Computed values

| Compound | Functional | Remark | Adsorption energy from the free atom (negative if bound) [eV] |
|---|---|---|---|
| V adatom on Cu(111) | r²SCAN+rVV10 | this method missed its lab check on metal adatoms | -2.980 |
| a single Cr adatom on Pt(100) | r²SCAN+rVV10 | this method missed its lab check on metal adatoms | -4.397 |
| a single O adatom on Rh(100) | PBEsol | not checked against measurements | -5.639 |
| In adatom on W(110) | PBEsol | the same calculation in r2SCAN+rVV10 missed its lab check on metal adatoms | -3.367 |
| isolated Ta(ads) on biaxially strained Mo(110) (ε = −3%, compressive) | RPBE | the same calculation in r2SCAN+rVV10 missed its lab check on metal adatoms | -6.329 |